DFT results

Crystal, Space group, Theory, net magnetic moment μ [μB per atom]
MgPd2Sb, Fm-3m, PBE, 0.00